Simulation summary

Compound & System & Theory & Remark & Result \\
\hline
pristine Cu$_2$O(111) & ordered monolayer of the thiol C6H6S (R-SH → RS* + H*, R = phenyl, H* on a surface anion), 1-molecule cell, 3.23 molecules/nm² & rev-vdW-DF2 & this kind of calculation missed its lab check; such changes were mostly too negative; a non-stoichiometric surface may be more stable; includes a rearrangement of the surface & work function change upon coating (vacuum level shift, no band bending) -1.23 eV \\
homogeneous gas reaction in which In(CH$_3$)$_3$ and SiCl$_4$ swap ligands to yield In(CH$_3$)$_2$Cl and SiCl$_3$CH$_3$ & - & ωB97X-D3(BJ) & - & change in entropy from reactants to products at 298 K and 1 bar 1.3 J/(mol K); ZPE contribution to the enthalpy of reaction 5.5 kJ mol⁻¹ \\